DFT results

According to PBE, LaYAl2O6 in R32 (+1% [0001] uniaxial strain) has an energy relative to the unstrained cell of 1.048 meV/atom and a uniaxial stress, positive in tension of 3.193 GPa.

At the PET-OMat-S+D3(BJ) (machine-learned potential) level, ordered Sc0.5In0.25Al0.25N in C2/m ([100], [010] shear strain component = +3%) shows an energy relative to the unstrained cell of 2.889 meV/atom and a shear stress of 2.869 GPa.

At the MACE-MPA-0 (machine-learned potential) level, tantala (Ta2O5) in Pmm2 (-1.5% [100] uniaxial strain) (remark: doubtful) shows an energy relative to the unstrained cell of 5.395 meV/atom and a uniaxial stress, positive in tension of -8.169 GPa.

At the PET-OMat-S (machine-learned potential) level, RuCo in R-3m (remark: not the ground state) shows an energy relative to the Cmmm structure of -193.9 meV/atom.

At the PET-OMAD-S (machine-learned potential) level, Rh3AgB4 in Pmm2 (remark: doubtful: it relaxed to a cell whose proportions differ from the given one's by over 8%; without LO-TO splitting) shows a top optical phonon of 599 cm-1.

At the PBE level, AuGaSe2 in R3m (remark: without LO-TO splitting) shows a top optical phonon of 226 cm-1.

At the PBE level, ordered Ga0.5Al0.5Sb in R3m (remark: without LO-TO splitting) shows a top optical phonon of 307 cm-1.

At the PBEsol level, ordered In1.5Ga1.5N2As in P3m1 (+0.75% [0001] uniaxial strain) shows a lattice constant a of 3.553 Å, a lattice constant c of 18.55 Å, a density of 6.216 g/cm³, a mean distance to the nearest neighbour of 2.158 Å, a shortest distance from In to its first shell of neighbours of 2.131 Å and a longest distance from In to its first shell of neighbours of 2.203 Å.

At the PBE level, FeCoW2O8 in P2 shows an energy of formation of -1.74 eV/atom.

According to PBEsol, Pt3ZnO6 in Cmmm (+1.5% uniaxial strain along [100]) has a computed band gap of 0.27 eV.

According to PBE, sodium peroxide (NaO) in Immm (-2.4% equibiaxial strain in (010)) has a lattice constant a of 3.536 Å, a lattice constant b of 4.977 Å, a lattice constant c of 5.996 Å, a density of 2.454 g/cm³, a mean distance to the nearest neighbour of 1.946 Å and a shortest distance from O to its first shell of neighbours of 1.540 Å. In the lab, unstrained NaO (hexagonal, P-62m) shows a density of 2.6 g/cm³.

According to PBE+D3(BJ), TaPtTe4 in P2/m has an energy of formation of -0.21 eV/atom.

According to PBE, TiAl2 in P-3m1 has a density of states within about 0.2 eV of the Fermi level of 0.948 states/eV per atom.

According to r2SCAN0, CuAu-I-type GaSb0.5As0.5 has a computed band gap of 1.25 eV. In the lab, GaSb0.5As0.5 (alloy, F-43m) shows a band gap of 0.81 eV.

At the PBE level, LiBeP in P4/nmm shows a bulk modulus of 63 GPa.

At the PBE+U level, CaHgFeF6 in P-31c shows a largest spin moment on one atom of 4.420 μB.